acetic acid adsorbed on AlN(10-10), with one F on each top Al and one H on each top N, coverage 1.08 per nm², intact; r²SCAN+rVV10; d_min(H···F) for O-H···F hydrogen bonds donated by the adsorbate: 1.75 Å; largest change in carbon-oxygen bond length on adsorption: -0.033 Å; largest change in oxygen-hydrogen bond length on adsorption: 0.011 Å; largest adsorption-induced change in C-C bond length: -0.006 Å